Computed values

[PET-MAD-S 1.6 (machine-learned potential)] SnGeSi6 (Cm): volume = 22 Å³/atom
[PBE] GaAlN2, (11-20) film, about 8 Å thick, with Sc for the outermost Ga: valence band maximum below the vacuum level = 4.3 eV
[PBEsol] AlNbO4 (Pnc2), Zn-on-Al substitution, 1/4 substitution (remark: doubtful): cell spin magnetic moment = 1 Bohr magnetons, max. atomic spin moment ms = 0.295 Bohr magnetons
[PET-OMat-S (machine-learned potential)] TaMo3S5Te3 (Pm), neutral missing S atom (site 4 of 5), 24-site supercell, all Δμ = 0 relative to the elemental phases (remark: doubtful: it includes the strain energy of another functional's geometry): ΔEf = 2.6 eV
[PBE+D3(BJ)] LiSbTe2 (R-3m): theoretical minimum direct band gap = 0.733 eV
[BLYP+D3(BJ)] Si3GeO8 (P1), Al-on-Si substitution (site 1 of 3), 1/6 substitution: cell spin magnetic moment = 1 Bohr magnetons, max. atomic spin moment ms = 0.207 Bohr magnetons
[PBEsol] CaHfAs2 (R-3m), Zr-on-Hf substitution, biaxial ε∥ = -0.5% in (0001) ({111} in cubic indices), 1/7 substitution: length of lattice vector a = 3.868 angstrom, unit-cell parameter c = 20.27 angstrom, mean dopant–neighbour distance over the 6 closest atoms = 2.722 angstrom, relative change in mean atomic volume = 0.108 %
[PBE] K2AgNbS4 (Fddd) (remark: doubtful): effective mass of electrons = 2.40 m₀
[r2SCAN+rVV10] NaFeAs (P4/nmm), (100) slab, d_slab = 9.8 Å (remark: doubtful: it includes the strain energy of another functional's geometry): surface formation energy = 1.3 J/m^2
[r²SCAN] rutile MoO2 (P42/mnm): theoretical VBM–CBM gap = 0.0 eV
[SevenNet-l3i5 (machine-learned potential)] SnGeO4 (C2): volume = 20 Å³/atom
[PET-OMat-S (machine-learned potential)] Ta2GaC MAX phase (P63/mmc), (10-10) surface, 13.4 Å film: surface formation energy = 2.7 J/m^2
[SevenNet-0 (machine-learned potential)] Cd3ZnTe3Se (R3m): bulk elastic modulus = 35 GPa
[PBE] CoFe3 (P4/mmm), (110) slab, d_slab = 7.9 Å (remark: doubtful: it includes the strain energy of another functional's geometry): surface formation energy = 2.4 J/m^2
[r2SCAN+D3(BJ)] InGaS2 (P6_3mc), freestanding sheet, 3-layer slab (remark: doubtful): conduction band minimum below the vacuum level = 5.2 eV
[PBEsol+D3(BJ)] Rb2O6IBr (R3m): formation enthalpy = -1.1 eV per atom
[PBE] Mn2CoZnF8 (P2/m): density = 4.136 g cm⁻³, mean nearest-neighbor separation = 2.077 angstrom, length of lattice vector a = 4.866 angstrom, b-axis length = 3.276 angstrom, unit-cell parameter c = 9.727 angstrom, β angle of the conventional unit cell = 90.35 °
[HSE06] rhombohedral Bi2Te3, freestanding sheet, 1 ML: conduction band minimum below the vacuum level = 4.3 eV; vs measured: Bi2Te3 (R-3m): electron affinity 5.2 eV
[PBEsol+D3] alpha-Si3N4 (P31c), neutral N interstitial, 28-atom cell: cell spin magnetic moment = 1 Bohr magnetons, max. atomic spin moment ms = 0.444 Bohr magnetons
[BLYP] AuAg3 (R-3m), (11-20) surface, 7.2 Å film: E_vac − EF = 3.9 eV
[PBE] InBNP (R3m): softest optical mode frequency at q = 0 (negative if unstable) = 141.5 cm⁻¹
[PBE] HfSTe, freestanding sheet (remark: doubtful): E_vac − EF = 4.6 eV
[r²SCAN] CrSi (P213), neutral H interstitial, 32-atom cell, Si-rich (remark: doubtful: it includes the strain energy of another functional's geometry): ΔEf = -0.9 eV
[rev-vdW-DF2] WMoTe4 (Pmmn), freestanding sheet, 2-layer slab: theoretical minimum direct band gap = 0.993 eV